DFT results

Crystal, Symmetry, System, Functional, Result
Ta2MoS5Se, Cm, "sheet, 2 layers", r²SCAN+D3(BJ), cleaving energy 0.49 J/m2
Zn2AuMn, "I-4m2, No. 119", "(100) facet, slab thickness = 4.0 Å", HSE, computed Eg 0.00 eV